Calculated properties

Compound	Symmetry	Method	States at the Fermi level [per eV per atom]
Ni8As2P	C2/m	r2SCAN meta-GGA	0.41
CaIr4Ga6	I-42m	r2SCAN meta-GGA	0.53